Computed values

At the r2SCAN + spin-orbit coupling level, electrons in GaBF4 (Pnma) shows a Seebeck coefficient at 300 K (doping 1e+18 per cm³) of -541 μV/K, a Seebeck coefficient at 300 K (doping 1e+19 per cm³) of -344 μV/K, a Seebeck coefficient at 300 K (doping 1e+20 per cm³) of -160 μV/K and a Seebeck coefficient at 300 K (doping 1e+21 per cm³) of -52 μV/K.
According to r2SCAN + spin-orbit coupling, free holes in Zn2GeF6 (P-31m) has a Seebeck coefficient at 300 K (doping 1e+18 per cm³) of 574 μV/K, a Seebeck coefficient at 300 K (doping 1e+19 per cm³) of 377 μV/K, a Seebeck coefficient at 300 K (doping 1e+20 per cm³) of 190 μV/K and a Seebeck coefficient at 300 K (doping 1e+21 per cm³) of 63 μV/K.